Computed values

We ran DFT (PBEsol) on Ta2NbMoP4 (P3m1) and found that its lowest optical phonon frequency at Γ (imaginary shown as negative) is 113.5 cm^-1, its phonon contribution to the basal-plane electrical resistivity at 300 K is 26.81 micro-ohm cm, its phonon-induced electrical resistivity in the c direction at 300 K is 26.20 micro-ohm cm, its electron-phonon interaction constant lambda is 0.204 and its electron mean free path at 300 K is 10.78 nm.